Formula & Symmetry & System & Method & Remark & Result & measured \\
\hline
trigonal CdZnO$_2$ & P3m1 & biaxially strained by -1.5% in the (0001) plane & PBEsol & - & strain-induced change in total energy 2.872 meV/atom; mean biaxial stress (tension positive) -2.087 GPa & - \\
tetragonal AgAlTe$_2$ & I$\bar{4}$2d & biaxially strained by +0.75% in the (001) plane & PBE+D3(BJ) & - & conduction-band effective mass 0.12 m₀ & - \\
Hg$_6$Si$_2$O$_7$ & - & 2D sheet, uniaxially strained by -2.4% along a shortest lattice vector & LDA & - & IP 4.98 eV & - \\
MoSb2 & Pnnm & on the lattice of CrSb2 & optB86b-vdW & - & density of states within about 0.4 eV of the Fermi energy 0.792 states/eV per atom & - \\
hexagonal LiBaBi & P$\bar{6}$m2 & - & PBEsol & - & Hill shear modulus 19.84 GPa; Young's modulus (Voigt–Reuss–Hill average) 48.38 GPa; second-order elastic constant C$_{11}$ 62.06 GPa; second-order elastic constant C$_{12}$ 16.29 GPa; second-order elastic constant C$_{13}$ 11.04 GPa & - \\
HgAsSe2 & R-3m & - & PBE & - & density 7.557 g cm⁻³; avg. NN distance r$_{NN}$ 2.823 angstrom; lattice parameter a 3.996 angstrom; cell parameter along the c axis 20.66 angstrom; average of the 6 shortest interatomic distances from the As site 2.762 angstrom & - \\
tetragonal NbNi$_4$ & I4/m & - & PBEsol & - & density 9.376 g cm⁻³; avg. NN distance r$_{NN}$ 2.491 angstrom; lattice parameter a 5.727 angstrom; cell parameter along the c axis 3.538 angstrom; average of the 12 shortest interatomic distances from the Nb site 2.556 angstrom & - \\
monoclinic InLiSe & C2/m & at 4 gigapascals & PBE & - & volume per atom 24.3 Å^3/atom & - \\
orthorhombic GaInAlN$_3$ & Imm2 & same cell size and shape as ScInAlN$_3$ & PBEsol & - & conduction-band effective mass 0.28 m₀ & - \\
tetragonal Ba$_2$TiFeO$_6$ & P4/mmm & same cell size and shape as Sr$_2$TiFeO$_6$ & PBE & - & net spin moment 0.33 Bohr magnetons per atom & - \\
CuAu3 & Pm-3m & - & PBEsol & doubtful & density of states within about 0.2 eV of the Fermi energy 0.322 states/eV per atom; mean Fermi speed 8.259 10⁵ m/s & - \\
double perovskite Ca$_2$TiSiO$_6$ & - & +1.2% uniaxial deformation along [001] & PET-OMat-S (machine-learned potential) & - & strain-induced change in total energy 1.190 meV/atom; longitudinal stress in uniaxial tension (+) or compression (−) 3.011 GPa & - \\
GeSiCSn & P3m1 & - & PBE & doubtful: it includes the strain energy of another functional's geometry & formation energy from the elements 0.43 eV/atom & - \\
hexagonal BaTiTe$_3$ & P6$_3$/mmc & - & MS2 & - & density of states within about 0.2 eV of the Fermi energy 0.402 states/eV per atom & - \\
tetragonal CaTi$_2$Pb$_2$ & P4/nmm & - & PET-OMAD-S (machine-learned potential) & - & volume per atom 25.3 Å^3/atom & - \\
orthorhombic Sb$_2$Te$_3$ & Pnma & - & TPSS & - & computed bandgap energy 0.38 eV & Sb2Te3 (tetradymite, R-3m): band gap 0.3 eV (298 K) \\
tetragonal MoGeSi & P4mm & - & r2SCAN & - & density of states within about 0.4 eV of the Fermi energy 0.128 states/eV per atom & - \\
GeBi$_2$Se$_2$Te$_2$ & - & 2D sheet & HSE06@PBE & doubtful & IP 5.41 eV & - \\
tetragonal PrNi$_2$Si$_2$ & I4/mmm & - & PBE & doubtful & net spin moment 0.39 Bohr magnetons per atom & - \\
rhombohedral Hg$_2$SeTe & R3m & biaxially strained by +1% in the (10$\bar{1}$0) plane & PBEsol & - & volume per atom 31.9 Å^3/atom & - \\
cubic Zr$_6$Fe$_8$Cu$_{15}$ & Fm$\bar{3}$m & - & PBE & - & volume per atom 14.1 Å^3/atom & - \\
trigonal VW$_3$S$_7$Se & P3m1 & - & revTPSS & - & net spin moment 0.07 Bohr magnetons per atom & - \\
La2ZnNbO6 & P4/mmm & - & PBEsol & - & density 6.986 g cm⁻³; avg. NN distance r$_{NN}$ 2.109 angstrom; lattice parameter a 3.943 angstrom; cell parameter along the c axis 8.136 angstrom; average of the 6 shortest interatomic distances from the Nb site 1.979 angstrom & - \\
body-centered cubic Ta & - & - & rSCAN & - & density of states within about 0.2 eV of the Fermi energy 1.274 states/eV per atom; mean Fermi speed 6.174 10⁵ m/s & - \\